crystal & system & theory & remark & result \\
\hline
Si atom adsorbed on the Si-terminated (112) surface of WSi$_2$ (space group C11b) & most stable rearrangement of the surface atoms found with 1×1 periodicity & r2SCAN + transition-state theory with r2SCAN vibrations & this method missed its lab check on pure metals' adatoms; this form of the face wouldn't be stable in equilibrium & log10 of the defect's own diffusion coefficient in cm²/s at 300 °C (across [11-1]) -7.4 \\
surface vacancy V_Si on Mo/Si-terminated MoSi$_2$(103) (C11b structure) & unreconstructed & PBEsol + transition-state theory with r2SCAN vibrations & the same calculation in r2SCAN missed its lab check on pure metals' adatoms; this ideal face wouldn't be stable in equilibrium & log10 of the defect's own diffusion coefficient in cm²/s at 300 °C (along [010]) -11.7 \\